DFT results

* Ir in place of one Mo atom 5.0 Å below the Si-terminated tetragonal MoSi2(112) surface: RPBE on rescaled rev-vdW-DF2 geometries (remark: the same calculation in rev-vdW-DF2 missed its lab check on pure metals) substitution energy (Ir taken from solid Ir, Mo returned to solid Mo) 0.43 eV
* nickel monoaluminide (#221), V_Ni–O complex, O next to 4 Al and 1 Ni: RPBE on rescaled r2SCAN geometries (remark: not checked against measurements) binding energy of interstitial O to the vacancy (positive if they attract, without zero-point energy) 1.32 eV, binding energy of interstitial O to the vacancy (positive if they attract, with zero-point energy from r2SCAN) 1.35 eV
* gaseous Ti(GeH3)Cl3, name: trichloro(germyl)titanium: ωB97X-D3(BJ) Hirshfeld charge on the Ti atom 0.35 e, Hirshfeld charge on the germyl ligand 0.02 e, Hirshfeld charge on each Cl atom -0.12 e
* amorphous InGaZnO4 (cooled at 270 K/ps), Ga atom (bonded to 5 O; 3.53 Å from the defect) at an O vacancy (charge +2; the missing O was bonded to 3 In; nearest metals In at 2.3 Å, In at 2.5 Å, In at 2.7 Å, In at 3.2 Å and Ga at 3.5 Å): r2SCAN (remark: not checked against measurements; a learned potential made the glass; without the cell's charged background, about 0.2 eV higher per unit of positive charge; with the core hole its sign may differ) initial-state Ga 1s binding-energy shift (relative to its element's mean in the defect-free film) -0.23 eV, initial-state Ga 1s binding-energy shift (relative to the same atom without the defect) -0.12 eV
* gas-phase dissociative electron attachment e⁻ + SiMe2(OEt)2 → SiMe2(OEt) + OEt⁻: r2SCAN-D4//ωB97X-D3(BJ) (remark: not checked against measurements) thermochemical threshold energy at 0 K 3.32 eV
* RhCl2⁺ + F + 2e⁻ channel in electron ionization of gaseous RhFCl2: PBE0-D3(BJ)//ωB97X-D3(BJ) (remark: not checked against measurements; a ground state's spin is unsure) thermochemical threshold energy at 0 K 12.85 eV
* a-SiO<sub>2</sub> (4.1 OH/nm²), pentakis(dimethylamido)tantalum adsorbed on a full inhibitor layer of acetic acid (bound by AcOH + OH* → C2H3O2* + H2O; 3.4 per nm²), less one molecule per cell,, 1.45 nm² cell: rev-vdW-DF2//r2SCAN+rVV10 (remark: not checked against measurements; one patch of a glass that a learned potential made; the slab has a lower form) molecular adsorption energy (negative if bound) -0.72 eV
* P atom inserted into amorphous TiN, relaxed from the largest voids, mean over sites: r2SCAN (remark: this method missed its lab check; a learned potential made the glass; some hops don't start from their lowest state; single hops understate the barrier to diffusion) barrier of the easiest single hop 1.84 eV, solution energy at the easiest hop's saddle (against bulk P) 1.30 eV
* reaction Ir(C2H4)2(acac)(g) + 16 H2O(g) → Ir(s) + 9 CO2(g) + 47/2 H2(g), acac: acetylacetonate: ωB97M(2) with measured sublimation enthalpies (remark: the same calculation in ωB97M-V missed its lab check) reaction enthalpy at 298 K 6.40 eV
* C2H2 adsorbed on Al/Sc-terminated Al3Sc(111): r2SCAN+rVV10//rev-vdW-DF2 (remark: the same calculation in rev-vdW-DF2 missed its lab check) adsorption energy (negative if bound) -2.52 eV, formation energy (against CH4(g) and H2(g)) 2.39 eV
* a-In–Ga–Zn–O with cation ratio In:Ga:Zn = 2:1:2, In atom (bonded to 5 O; 3.66 Å from the defect) at an O vacancy (charge 0; the missing O was bonded to 1 In, 1 Ga and 1 Zn; nearest metals Ga at 1.6 Å, Zn at 1.6 Å, In at 2.0 Å, In at 3.5 Å and Ga at 3.6 Å): r2SCAN (remark: not checked against measurements; a learned potential made the glass; with the core hole its sign may differ) initial-state In 1s binding-energy shift (relative to its element's mean in the defect-free film) 0.21 eV, initial-state In 1s binding-energy shift (relative to the same atom without the defect) 0.01 eV
* gaseous Ir(C2H4)2Cp, 10 Pa in 100 Pa of N2: unimolecular rate theory on PBE0-D3(BJ) (remark: the same calculation in ωB97M-V missed its lab check on main-group rates) log10 of an upper bound on the total one-step unimolecular decomposition rate in s⁻¹ (100 °C) -10.8, log10 of an upper bound on the total one-step unimolecular decomposition rate in s⁻¹ (200 °C) -4.6, log10 of an upper bound on the total one-step unimolecular decomposition rate in s⁻¹ (300 °C) -0.6, log10 of an upper bound on the total one-step unimolecular decomposition rate in s⁻¹ (400 °C) 2.2, temperature at which an upper bound on the total one-step unimolecular decomposition rate reaches 0.01 s⁻¹ 260 °C